Calculated properties

Crystal & Symmetry & Functional & Result \\
\hline
trigonal La₂Pd₁₂Sb₇ & P3̄, No. 147 & DFT-r2SCAN & main component V_zz of the EFG tensor at La -1.57 ×10²¹ V/m²; quadrupole asymmetry parameter for lanthanum 0.00; magnitude of the La quadrupole coupling constant 7.84 MHz; highest pure quadrupole resonance frequency of lanthanum 1.68 MHz \\
monoclinic AsClHg₂P₂ & C2/c, No. 15 & DFT-r2SCAN & main component V_zz of the EFG tensor at Cl -3.31 ×10²¹ V/m²; quadrupole asymmetry parameter for chlorine 0.29; magnitude of the Cl quadrupole coupling constant 6.54 MHz; highest pure quadrupole resonance frequency of chlorine 3.32 MHz \\